Relaxed structures from a DFT study of one H atom on free-standing monolayer h-BN with a four-atom hole (one N and its three neighbours)

They can include metastable forms, forms that only their symmetry keeps from distorting, and reference structures, such as a clean host or a free molecule. Many lattices were held, and may come from another functional. Learned potentials proposed many of the starting structures, and made any amorphous part.

A sheet (33 B, 1 H and 35 N atoms, net moment 1 μB), relaxed in r2SCAN+rVV10:
69
Lattice="14.9898 0 0 -7.4949 12.9816 0 0 0 14" pbc="T T F"
N 6.219 10.853 6.847
H 7.126 11.314 6.837
N 4.965 0.016 6.881
N 9.977 0.011 6.9
N 2.404 0.234 6.897
N 12.519 0.19 6.901
B 6.226 0.731 6.88
B 8.722 0.728 6.898
B 3.728 0.781 6.875
B 11.219 0.77 6.907
N 1.384 1.856 6.916
N 13.585 1.865 6.906
N 3.795 2.191 6.867
N 6.244 2.174 6.876
N 8.709 2.172 6.905
N 11.161 2.184 6.919
B -0.014 2.413 6.91
B 2.511 2.784 6.892
B 12.448 2.776 6.917
B 5.017 2.911 6.872
B 7.477 2.902 6.894
B 9.94 2.905 6.918
N -0.015 4.049 6.911
N 2.472 4.24 6.893
N 12.485 4.234 6.925
N 4.989 4.345 6.88
N 7.476 4.348 6.903
N 9.966 4.34 6.929
B -1.235 4.895 6.919
B 1.201 4.899 6.902
B 3.716 5.017 6.886
B 11.24 5.009 6.932
B 6.231 5.075 6.892
B 8.723 5.071 6.923
N -1.252 6.39 6.92
N 1.215 6.392 6.9
N 3.718 6.47 6.889
N 6.226 6.517 6.896
N 8.727 6.513 6.937
N 11.238 6.462 6.94
B -0.019 7.144 6.908
B -2.499 7.171 6.93
B 2.463 7.174 6.893
B 4.966 7.223 6.89
B 7.476 7.241 6.92
N -2.524 8.647 6.927
N -0.021 8.611 6.904
N 2.484 8.647 6.891
N 4.975 8.677 6.886
N 7.472 8.686 6.935
B -3.781 9.418 6.948
B -1.269 9.357 6.91
B 1.228 9.356 6.896
B 3.741 9.418 6.886
B 6.222 9.416 6.89
N -1.282 10.811 6.902
N 1.236 10.81 6.894
N -3.82 10.901 6.931
N 3.774 10.896 6.889
B -0.022 11.532 6.894
B -2.535 11.56 6.906
B 2.492 11.554 6.894
B 5.074 11.68 6.88
N -0.023 12.979 6.89
B 9.99 7.209 6.951
N 9.985 8.661 6.977
B 8.725 9.386 7.014
B -5.125 11.731 6.98
N -6.152 10.797 7.163

A sheet (33 B, 1 H and 35 N atoms, net moment 1 μB), relaxed in r2SCAN+rVV10:
69
Lattice="14.9898 0 0 -7.4949 12.9816 0 0 0 14" pbc="T T F"
N 4.924 0.022 5.97
N 7.494 0.001 5.971
N 10.063 0.021 5.971
N 2.277 0.296 5.969
N 12.709 0.294 5.969
B 6.219 0.718 5.971
B 8.768 0.718 5.972
B 3.674 0.773 5.97
B 11.313 0.772 5.972
N 1.395 1.826 5.968
N 13.594 1.827 5.969
N 3.781 2.183 5.969
N 6.248 2.16 5.971
N 8.74 2.16 5.973
N 11.207 2.183 5.974
B -0.001 2.401 5.97
B 2.506 2.797 5.968
B 12.482 2.797 5.972
B 5.014 2.896 5.97
B 7.494 2.881 5.972
B 9.974 2.895 5.974
N -0.001 4.063 5.97
N 2.48 4.255 5.967
N 4.994 4.332 5.968
N 7.494 4.327 5.97
N 9.994 4.331 5.972
N 12.507 4.255 5.971
B -1.215 4.925 5.97
B 1.213 4.925 5.968
B 3.73 5.028 5.967
B 8.746 5.05 5.97
B 11.257 5.028 5.971
B 6.241 5.05 5.968
N -1.241 6.429 5.969
N 1.238 6.429 5.967
N 3.747 6.49 5.966
N 6.24 6.49 5.967
N 8.747 6.49 5.968
N 11.24 6.49 5.969
B -2.501 7.212 5.969
B -0.001 7.184 5.968
B 2.498 7.211 5.967
B 5.005 7.236 5.966
B 7.494 7.19 5.968
B 9.983 7.236 5.969
N 7.494 8.615 5.968
N -2.549 8.694 5.968
N -0.002 8.654 5.967
N 2.546 8.693 5.966
N 5.049 8.705 5.967
N 9.938 8.705 5.969
B -1.275 9.39 5.968
B 1.272 9.39 5.967
B 6.325 9.412 5.968
B 8.662 9.412 5.969
B -3.838 9.467 5.969
B 3.835 9.467 5.967
N -1.309 10.841 5.969
N 1.306 10.841 5.968
N 3.975 10.95 5.969
N 6.61 10.859 5.968
N 8.377 10.86 5.968
N -3.978 10.95 5.97
B -0.002 11.54 5.969
B -2.624 11.571 5.97
B 2.621 11.571 5.97
B -5.418 11.782 5.97
B 5.414 11.781 5.97
H -0.001 0 8.033
